Calculations on Hf2CN (space group R-3m) with r2SCAN meta-GGA yield a near-Fermi-level density of states (DOS, window half-width ≈ 0.2 eV) of 0.211 states/eV per atom and an average electron speed at the Fermi level of 9.460 10⁵ m/s.
With GGA-PBEsol, we obtain for the hafnium titanium silicide HfTi2Si2 (space group I4/mmm) (remark: doubtful: it includes the strain energy of another functional's geometry) a ΔEf of -0.67 eV/atom.
Calculations on ordered AlP0.5As0.5 (space group R3m) (-1.5% strain applied along the [1-100] axis) with PBE+D4 yield an atomic volume of 21.4 Å³ per atom.
With GW (G0W0 from LDA), we obtain for Br1 Hg1 P1 Sr1 (space group Pmm2) (+2% strain applied along the [001] axis) a computed bandgap of 2.11 eV.